Simulation summary

| formula | symmetry | system | functional | remark | isotropic ³⁵Cl hyperfine coupling a [MHz] | axial ³⁵Cl hyperfine coupling b (A∥ = a + 2b) [MHz] |
|---|---|---|---|---|---|---|
| 4H-SiC | P63mc | Cl on C's site next to a vacancy of Si, 4H polytype, charge 0, spin 1/2, on the hexagonal site of C and the quasi-cubic site of Si, about C1 symmetry, nucleus: Cl with 3 Si at 2.26 to 2.28 Å, part of the defect, 3.02 Å from the atom with the most spin | PBEsol on HSE06 geometries | the isotropic part lacks core polarization; in a test radical the isotropic part was over 25% off the all-electron value | -5.02 | 0.40 |
| monoclinic ZrO2 | P21/c | Cl on O's site, charge +2, spin 1/2, on the O site with 3 Zr at a mean 2.09 Å, about C1 symmetry, nucleus: Cl with 2 O at 2.40 to 2.60 Å and 4 Zr at 2.45 to 2.95 Å, part of the defect, 2.4 Å from the atom with the most spin | DD-PBE0 on HSE06 geometries | this charge is never the stable one; the isotropic part lacks core polarization | 45.7 | 33.5 |